{"formula": "hydrogen-terminated silicon (111) with one hydrogen atom on each outermost silicon atom", "case": "C atom (in C3H7O; bonded to 3 H and C; one of 2 alike) of reacted acetone (turned into C3H7O (with H from the slab, on Si)), 0.87 nm⁻² coverage", "xc": "r2SCAN ΔSCF on r2SCAN+rVV10 geometries", "remark": "not checked against measurements; other products may be lower", "C 1s CLS referenced to C bonded to 3 H and C in the free acetone molecule [eV]": -1.66, "initial-state part of the C 1s shift (relative to C bonded to 3 H and C in gaseous acetone) [eV]": -0.20, "final-state (screening) part of the C 1s shift (relative to C bonded to 3 H and C in gaseous acetone) [eV]": -1.46}
{"formula": "intermediate in the aqueous oxidation of the Ge-Si bond of GeH2(SiH3)-SiH3 (a cluster model of SiGe) by H2O2", "case": "4 further explicit waters, etchant at 1 mol/L, multistep oxidation; at this point: with the bond whole", "xc": "B3LYP-D4/C-PCM", "Ge–Si(leaving group) distance [angstrom]": 2.396}
{"formula": "fivefold site of ScF3(100)", "case": "ligand transfer F* + SiCl3(CH3) → Cl* + SiFCl2(CH3), which hands Cl to a top Sc atom (originally bonded to 5 F), 1.62 nm² surface cell", "xc": "rev-vdW-DF2//r2SCAN+rVV10", "remark": "not checked against measurements", "energy of the deepest minimum found relative to the separated reactants [eV]": -1.11, "reaction energy from the most strongly bound state found to the separated products [eV]": 0.78}
{"formula": "Zr(NMe2)4 adsorbed on β-Si3N4(0001) with 6.0 OH and 6.0 NH per nm²", "case": "coverage 0.67 per nm², reacted: ZrC8H25N4 (with H from the surface, on O)", "xc": "r2SCAN+rVV10", "remark": "not checked against measurements; the surface is metastable, as it has a lower form; other products may be lower", "reactive adsorption energy from the gas (negative if exothermic) [eV]": -2.15}
{"formula": "fivefold site of FeF3(01-12)", "case": "reaction Fe* + 3 F* + 2 Hacac(g) → Fe vacancy + FeF(acac)2(g) + 2 HF(g) at a top Fe atom (originally bonded to 5 F), 1.33 nm² surface cell", "xc": "ωB97M-V//r2SCAN+rVV10", "remark": "r2SCAN+rVV10 missed its lab check on which materials etch", "energy of the overall reaction per atom removed [eV]": 3.61}
{"formula": "Rh(CH2CHCH2)(CO)2/Rh(100) adsorption system", "xc": "detailed balance with unit sticking on RPBE//rev-vdW-DF2", "remark": "the same calculation in rev-vdW-DF2 missed its lab check on binding energies", "log10 k_des (s⁻¹) at 200 °C": 0.5, "log10 k_des (s⁻¹) at 300 °C": 3.7, "log10 k_des (s⁻¹) at 400 °C": 5.9}
{"formula": "fluorinated monoclinic HfO2(-111), with 18.3 F per nm²", "case": "etch step *HfF4 + *O + HF(g) + HF(g) → *HfF4-F + *O-H + HF(g) (HF splitting its H-F bond over HfF4 and O, with a second HF as the proton's relay), at a site where one Hf atom starts bonded to O at 1.96, O at 1.98, O at 2.22, F at 2.01, F at 2.05, F at 2.14, F at 2.34 Å, 1.31 nm² cell", "xc": "rev-vdW-DF2//r2SCAN+rVV10", "remark": "not checked against measurements; a better way to the gas may need less; the surface is metastable, as it has a lower form", "overall energy barrier, desorption included (largest energy rise from any state to any later state) [eV]": 1.77}
{"formula": "indium gallium oxide (amorphous, 2 In per 1 Ga)", "case": "O atom (bonded to 2 In and 1 Ga; 2.79 Å from the defect) at an O vacancy holding one H (charge +1; as H on metal; the missing O was bonded to 4 In; nearest metals In at 2.1 Å, In at 2.1 Å, In at 2.4 Å, In at 2.5 Å and Ga at 3.4 Å)", "xc": "LAK on r2SCAN geometries", "remark": "such values missed their lab check; a learned potential made the glass", "¹⁷O C_Q [MHz]": 4.54}
{"formula": "reaction Ti(CH3)2Cp2* → Ti(CH2)(CH3)Cp2* + H* on N/Ti-terminated TiN(100)", "xc": "harmonic transition-state theory on optB88-vdW//rev-vdW-DF2", "remark": "the same calculation in rev-vdW-DF2 missed its lab check on barriers", "log10 k_fwd (s⁻¹) at 200 °C": -0.8, "log10 k_fwd (s⁻¹) at 300 °C": 1.3, "log10 k_fwd (s⁻¹) at 400 °C": 2.8, "log10 of the backward rate constant in site⁻¹ s⁻¹ at 300 °C and unit coverages": 8.3, "reactive sticking coefficient at 300 °C (log10)": -7.1}
{"formula": "the third transition state in the aqueous oxidation of the In-As bond of In(OH)2(H2O)-AsH2 (a cluster model of InAs) by H2O2", "case": "1 further explicit water, etchant at 1 mol/L, multistep oxidation; at this point: In-As breaks", "xc": "B3LYP-D4/C-PCM", "In–As(leaving group) distance [angstrom]": 3.248, "imag. freq. (abs. value) [cm-1]": 50}
{"formula": "magnesium aluminate spinel", "sg": "Fd-3m", "case": "vanadium-for-Mg substitution", "xc": "r2SCAN with HSE06 band edges", "remark": "this method missed its lab check on levels", "zero-phonon line for electron capture in charge state +2 [eV]": 4.76, "reorganisation energy λ for electron capture by a centre of charge +2 [eV]": 1.33, "average phonon energy for electron capture in charge state +2 [meV]": 92, "lower bound on the HR factor for electron capture at charge +2": 14.4, "classical electron capture barrier for charge state +2 [eV]": 2.21, "emission FWHM at 300 K for electron capture in charge state +2 [eV]": 0.85}
{"formula": "gaseous Y(NHMe)3", "case": "name: tris(methylamido)yttrium", "xc": "B2GP-PLYP-D3(BJ)//ωB97X-D3(BJ)", "remark": "not checked against measurements", "IE_v [eV]": 7.89, "ionization energy (adiabatic) [eV]": 7.30, "AEA [eV]": 0.26, "vertical detachment energy (VDE) of the anion [eV]": 0.57}
{"formula": "As2Se3 glass", "case": "reaction As-As + H2 → As-H + H-As of one molecule with one As-As bond, at one 2.51 Å bond picked for a low transition state and as typical, with the attacked As bonded to 1 Se and 2 As, and the leaving As to 2 Se and 1 As at angles of 89° and 107° to the bond", "xc": "r2SCAN+rVV10", "remark": "a learned potential made the glass", "ZPVE contribution to the reactant-complex energy (w.r.t. the infinitely separated molecule and glass) [eV]": 0.08, "zero-point contribution to the energy of reaction (referenced to the isolated molecule and pristine glass) [eV]": 0.14}
{"formula": "amorphous ZrSiO4", "case": "reaction Zr-O + NH3 → Zr-NH2 + H-O of one molecule with one Zr-O bond, at one 2.19 Å bond picked as typical, with the attacked Zr bonded to 7 O, and the leaving O to 1 Si and 2 Zr at angles of 102° and 105° to the bond", "xc": "r2SCAN on r2SCAN+rVV10 geometries", "remark": "not checked against measurements; a learned potential made the glass; other bonds change too; the search is unsure in glasses with a metal; includes a lasting rearrangement of the glass", "initial-state energy (molecule next to the bond) referenced to the free gas and the bare glass [eV]": 0.53}
{"formula": "α-In2Se3-structured In2S3 bilayer, face to face through the fourfold sides, AcBbA BcCaB → AcBbA CaAbC sliding", "case": "at 8 GPa vertical pressure, sites listed from the bottom up, capitals for anions", "xc": "HSE06-D3(BJ) on r2SCAN+rVV10 geometries", "remark": "not checked against measurements; a layer's own planes slip at some shifts, so it may keep its form only by symmetry", "change in the electrostatic potential step (top vacuum minus bottom vacuum) [mV]": -140.9, "out-of-plane 2D switchable polarisation (magnitude of ΔPz/2) [pC/m]": 0.624}
{"formula": "one Si atom on isolated graphene with one C6 ring removed and the dangling bonds of its 6 rim carbons each saturated by one F", "xc": "rev-vdW-DF2 on r2SCAN+rVV10 geometries", "remark": "r2SCAN+rVV10 missed the one such barrier measured; partly strain, at r2SCAN+rVV10's lattice constant", "relative energy ΔE at the permeation TS (vs. free atom) [eV]": -1.19, "saddle-point energy for passage through the sheet, relative to the pristine-sheet adatom [eV]": -0.51}